We ran revTPSS on LaYV2O8 [No. 119] (remark: doubtful: it includes the strain energy of another functional's geometry) and found that its formation energy referenced to the I41/amd phases of LaVO4 and YVO4 is 15.20 meV atom⁻¹.